DFT results

formula; symmetry; case; theory; remark; result
MgTiAgTl; -; film with its surfaces parallel to the (110) planes, about 10 Å thick; optB88-vdW; -; E_vac − E_F 4.33 eV
In5GaP6; No. 115; neutral V(P) defect (site 1 of 3), 24-atom cell, from the pure elements; LDA; doubtful: it includes the strain energy of another functional's geometry; defect formation energy 2.77 eV
TiHfCN (110); No. 123; 8.9 Å film; r²SCAN; -; electronic DOS in a window of about ±0.2 eV centered on the Fermi energy 0.241 states/eV per atom
tetragonal γ-LiAlO2 (001); -; 9.4 Å film; PET-MAD-S 1.6+D3(BJ) (machine-learned potential); -; γ_surf 2.04 J/m²